{"formula": "monoclinic Ge4Si", "sg": "Cm", "case": "P dopant on a Si site (site 2 of 2), 1 in 6", "xc": "r²SCAN", "substitution energy E_sub [eV]": 0.7}